First-principles data

InBPAs (R3m, no. 160)
functional: LDA
remark: without LO-TO splitting
highest optical phonon frequency at Γ: 849 1/cm

ordered Ge₀.₆₂₅Si₀.₃₇₅ (P3m1, no. 156), +1.2% [1-100] uniaxial strain
functional: GFN1-xTB (tight binding)
remark: without LO-TO splitting
highest optical phonon frequency at Γ: 425 1/cm

ordered W₀.₅Mo₀.₅Co₃ (P-6m2, no. 187)
functional: PET-OMat-S (machine-learned potential)
remark: without LO-TO splitting
highest optical phonon frequency at Γ: 292 1/cm

AlB2-type niobium diboride, +1% [0001] uniaxial strain
functional: SevenNet-l3i5 (machine-learned potential)
remark: without LO-TO splitting
highest optical phonon frequency at Γ: 802 1/cm